[r2SCAN meta-GGA] Al4NiPtAgCo (space group Pmmm, #47), 1:1 superlattice (remark: doubtful: it includes the strain energy of another functional's geometry): ΔHf = -0.57 eV/atom